α-cristobalite SiO2(101) with a single-silanol density of 4.9 nm⁻², band of the Si-O stretch of OH bonded to Hf and Si (mixed with the torsion of OH bonded to Si; 2 modes per cell) at the reacting site before the step Hf-O-H* + InMe3 → Hf-O-InMe2* + CH4 (earlier: HfCl4 binds at O-H and loses Cl as HCl, then H2O replaces the grafted group's Cl with OH, releasing HCl (three times)), 1.6 nm² cell by r2SCAN+rVV10 → average length of the bonds undergoing the stretching vibration 1.668 Å, axial component of the bond's Cartesian interatomic force constant 19.9 eV/Å², contrib. of named motion to band 47 %